* Ge(111), with one Cl on each top Ge atom, etch step (*Ge)3GeCl + HF(g) → (*Ge)3GeF + HCl(g) (HF replacing Cl), 1.25 nm² cell: HSE06-D3(BJ)//r2SCAN+rVV10 (remark: its k-points omit Γ, so the gap may be too wide) bottom of the slab's unoccupied states relative to vacuum at the end of the step, with any evolved gas removed -4.90 eV
* Si(111) surface with each topmost Si atom bonded to one H atom, etch step (*Si)GeHF2 + HF(g) + H2O(g) → *SiH + GeHF3(g) + H2O(g) (HF breaking the last Ge-Si back bond, with H2O as the proton's relay), 1.15 nm² supercell: r2SCAN+rVV10 (remark: its k-points omit Γ, so the gap may be too wide) bottom of the slab's unoccupied states relative to vacuum at the end of the step, with any evolved gas removed -3.62 eV
* OH-functionalized amorphous SiO$_2$ (4.1 groups/nm²), reaction O-H* + SiH2(NHtBu)2 → O-SiH(NHtBu)2* + H2 (first ligand exchange), 1.45 nm² surface cell: HSE06-D3(BJ)//r2SCAN+rVV10 (remark: one patch of a glass that a learned potential made) position of the reacted slab's lowest empty electronic state relative to E$_{vac}$ after release of any product gas -1.42 eV
* β-Si3N4(0001) with 6.0 NH2 and 6.0 NH per nm², etch step (*N)2(*NH)SiBr + HF(g) → (*N)2(*NH)SiF + HBr(g) (HF replacing Br), 1.50 nm² cell: HSE06-D3(BJ)//r2SCAN+rVV10 bottom of the slab's unoccupied states relative to vacuum at the end of the step, with any evolved gas removed -0.74 eV